Simulation summary

Task: estimate the PET-MAD-S 1.6 (machine-learned potential) result for CaF2 (Fm-3m) (+1% biaxial strain in the (111) plane, other dimensions held).
Answer: elastic strain energy 1.610 meV per atom and mean biaxial stress (tension positive) 1.840 GPa

Q: What does GGA-PBE give for SiO<sub>2</sub> (P6<sub>2</sub>22) (-1.5% isotropic strain within the (10-10) plane) (remark: doubtful)?
A: The elastic strain energy is 4.439 meV per atom.

Task: estimate the PET-OMat-S (machine-learned potential) result for Sr2HfSnO6 (I4/m) (-1.5% biaxial strain in the (001) plane).
Answer: elastic strain energy 5.427 meV per atom and mean biaxial stress (tension positive) -4.282 GPa

Task: estimate the PET-MAD-S 1.6+D3(BJ) (machine-learned potential) result for Hf<sub>3</sub>SnO<sub>8</sub> (Amm2) (+1.2% isotropic strain within the (001) plane).
Answer: elastic strain energy 5.773 meV per atom and mean biaxial stress (tension positive) 6.796 GPa

Q: What does PET-OMat-S (machine-learned potential) give for zinc-blende BeO (-1.6% isotropic strain within the (111) plane)?
A: The elastic strain energy is 5.765 meV per atom and the mean biaxial stress (tension positive) is -8.502 GPa.

Task: estimate the GGA-PBEsol result for TlLuS<sub>2</sub> (R-3m) (under uniaxial strain of +2% in the [0001] direction, other dimensions fixed).
Answer: elastic strain energy 2.583 meV per atom and uniaxial stress (+ tensile, − compressive) 1.907 GPa

Task: estimate the GGA-PBE result for ordered Al<sub>1.5</sub>Ga<sub>0.5</sub>O<sub>3</sub> (Cm) (+3% isotropic strain within the (010) plane).
Answer: elastic strain energy 20.90 meV per atom and mean biaxial stress (tension positive) 10.67 GPa

Task: estimate the GGA-PBEsol result for GaAlP2 (R3m) (-4.5% biaxial strain in the (0001) plane).
Answer: elastic strain energy 49.51 meV per atom and mean biaxial stress (tension positive) -9.020 GPa

Q: What does PET-OMat-S (machine-learned potential) give for Ti<sub>2</sub>CN (P4/mmm) (+1.5% isotropic strain within the (100) plane)?
A: The elastic strain energy is 7.250 meV per atom and the mean biaxial stress (tension positive) is 7.763 GPa.

Task: estimate the rigid-ion Morse (force field) result for ScZnAlO<sub>4</sub> (R3m) (-1% isotropic strain within the (0001) plane).
Answer: elastic strain energy 2.040 meV per atom and mean biaxial stress (tension positive) -3.147 GPa

Task: estimate the MACE-MPA-0 (machine-learned potential) result for MgZnSiO<sub>4</sub> (Imma) (+1.6% isotropic strain within the (001) plane).
Answer: elastic strain energy 2.962 meV per atom and mean biaxial stress (tension positive) 2.846 GPa

Task: estimate the GGA-PBE result for TlO<sub>4</sub>Cl (F-43m) (-1.5% isotropic strain within the (001) plane).
Answer: elastic strain energy 0.805 meV per atom and mean biaxial stress (tension positive) -0.309 GPa